We ran DD-r2SCANH with spin-orbit coupling on Ba2SrTeO6 (No. 148) and found that its smallest vertical gap relative to the band gap Eg, both from DD-r2SCANH is 0.12 eV.
We ran DD-r2SCANH with spin-orbit coupling on Hg2CdZnS4 (No. 121) and found that its smallest vertical gap relative to the band gap Eg, both from DD-r2SCANH is 0.00 eV.
When MgCdO2 (No. 166) is calculated with DD-r2SCANH with spin-orbit coupling, the smallest vertical gap relative to the band gap Eg, both from DD-r2SCANH is 0.49 eV.
When barium magnesium niobate (Ba3MgNb2O9) (No. 164) is calculated with DD-r2SCANH with spin-orbit coupling, the smallest vertical gap relative to the band gap Eg, both from DD-r2SCANH is 0.22 eV.